Within r²SCAN+rVV10, a single P atom adsorbed on Mg(0001) is found to have a distance to the nearest Mg atom (at the easiest hop's saddle) of 2.46 Å, a height above the clean surface's outermost atom (at the easiest hop's saddle) of 1.63 Å and a magnitude of its Hirshfeld spin moment (at the easiest hop's saddle) of 0.00 μB.